First-principles data

Compound & Symmetry & Case & Method & Longest Sn–neighbour distance in the first coordination sphere [angstrom] & Relative volume change [%] \\
\hline
monoclinic Sn$_4$GeSiC$_2$ & #6 & at 4 GPa & r2SCAN meta-GGA & 2.809 & -6.049 \\